Calculated properties

Ba₂OTe in R3̄m (-0.75% biaxial strain in the (11-20) plane) was studied in LDA, where its theoretical direct gap Eg,dir equals 1.451 eV. Experimentally, unstrained Ba2OTe (P4/nmm) has an optical gap of 3.0 eV (approximate value). MgSiAs₂O₈ in Amm2 was studied in HSE06@PBE, where its theoretical direct gap Eg,dir equals 4.292 eV. Within HSE06, KLaTi₂O₆ in Fm3̄m is found to have a theoretical direct gap Eg,dir of 3.273 eV. Within PBE, ordered Mg₀.₂₅Cd₀.₂₅Zn₀.₅Te in Cm is found to have a theoretical direct gap Eg,dir of 1.095 eV. Within HSE06@PBE, orthorhombic zinc silicon nitride (at 10 GPa) is found to have a theoretical direct gap Eg,dir of 5.556 eV. ZrSn3O8 in P3m1 was studied in PBE, where its theoretical direct gap Eg,dir equals 2.123 eV. Within PBEsol, a sheet of WS2 (on the lattice of WSe2) is found to have a theoretical direct gap Eg,dir of 1.333 eV. Within revPBE+D3, CdInAlO₄ in R3m (+1.6% biaxial strain in the (11-20) plane, other dimensions held) is found to have a theoretical direct gap Eg,dir of 1.074 eV.